According to CCSD(T)//ωB97X-D3(BJ), the gas-phase dissociative ionization e⁻ + NbI2 → NbI + I⁺ + 2 e⁻ (remark: not checked against measurements; includes a large, rough spin-orbit shift) has a thermodynamic threshold energy at 0 K of 13.85 eV. According to PBE0-D3(BJ)//ωB97X-D3(BJ), the gas-phase dissociative ionization e⁻ + CH2F2 → CHF2 + H⁺ + 2 e⁻ has a thermodynamic threshold energy at 0 K of 17.75 eV. According to CCSD(T)//ωB97X-D3(BJ), the gas-phase dissociative ionization e⁻ + CH2FO → HCHO⁺ + F + 2 e⁻ (parent molecule: fluoromethoxy radical) (remark: not checked against measurements) has a thermodynamic threshold energy at 0 K of 12.59 eV. At the ωB97M-V//ωB97X-D3(BJ) level, the gas-phase electron-impact dissociative ionization GaS + e⁻ → Ga⁺ + S + 2e⁻ (remark: not checked against measurements) shows a thermodynamic threshold energy at 0 K of 9.42 eV. According to r²SCAN-D4//ωB97X-D3(BJ), the gas-phase dissociative ionization e⁻ + PMe2(OtBu) → PMe2⁺ + OtBu + 2 e⁻ (remark: not checked against measurements) has a thermodynamic threshold energy at 0 K of 11.41 eV. According to B2GP-PLYP-D3(BJ)//ωB97X-D3(BJ), the gas-phase ion-pair formation e⁻ + EtCOMe → CH3CHC(O)CH3⁺ (rearranged) + H⁻ + e⁻ (parent molecule: 2-butanone) (remark: not checked against measurements) has a thermodynamic threshold energy at 0 K of 10.18 eV. At the PBE0-D3(BJ)//ωB97X-D3(BJ) level, the gas-phase dissociative ionization e⁻ + WF5(NEt2) → WF4(NEt2) + F⁺ + 2 e⁻ (remark: not checked against measurements) shows a thermodynamic threshold energy at 0 K of 21.83 eV. At the CCSD(T)//ωB97X-D3(BJ) level, the gas-phase ion-pair formation e⁻ + HfMe(NMe2) → Hf(NMe2)⁺ + CH3⁻ + e⁻ (remark: not checked against measurements; the spin-orbit correction may lower a closed shell slightly too much; spin-contaminated) shows a thermodynamic threshold energy at 0 K of 8.93 eV. At the CCSD(T)//ωB97X-D3(BJ) level, F atom elimination from ClF3 upon gas-phase electron capture to leave the ClF2⁻ anion (remark: not checked against measurements) shows a thermodynamic threshold energy at 0 K of -2.79 eV. At the r²SCAN-D4//ωB97X-D3(BJ) level, the gas-phase dissociative electron attachment e⁻ + ZnCl(OMe) → Zn(OMe)⁻ + Cl (remark: not checked against measurements) shows a thermodynamic threshold energy at 0 K of 2.82 eV. At the PBE0-D3(BJ)//ωB97X-D3(BJ) level, e + C2F5COF → F + CF3CFCFO+ + 2e (dissociative ionization, gas phase) (parent molecule: pentafluoropropionyl fluoride) shows a thermodynamic threshold energy at 0 K of 14.68 eV. At the B2GP-PLYP-D3(BJ)//ωB97X-D3(BJ) level, the reaction ZrH2Cl(g) + e⁻ → ZrHCl(g) + H⁻(g) (remark: not checked against measurements; a structure keeps a stray imaginary mode) shows a thermodynamic threshold energy at 0 K of 2.56 eV. At the PBE0-D3(BJ)//ωB97X-D3(BJ) level, the gas-phase dissociative ionization e⁻ + AlMe(iPr) → AlMe⁺ + iPr + 2 e⁻ (remark: not checked against measurements) shows a thermodynamic threshold energy at 0 K of 9.12 eV. According to r²SCAN-D4//ωB97X-D3(BJ), the gas-phase dissociative ionization e⁻ + TaCl5(NHMe2) → TaCl4(NHMe2)⁺ + Cl + 2 e⁻ (remark: not checked against measurements) has a thermodynamic threshold energy at 0 K of 10.25 eV. According to B2GP-PLYP-D3(BJ)//ωB97X-D3(BJ), the gas-phase dissociative ionization e⁻ + C2H5Br → CH2Br⁺ + CH3 + 2 e⁻ (parent molecule: bromoethane) (remark: this method's mean absolute error is over its lab check's limit) has a thermodynamic threshold energy at 0 K of 12.31 eV. According to B2GP-PLYP-D3(BJ)//ωB97X-D3(BJ), the gas-phase reaction e + Ni(C2H4)(CO)2 → CO⁺ + Ni(C2H4)(CO) + 2e (remark: not checked against measurements) has a thermodynamic threshold energy at 0 K of 15.86 eV.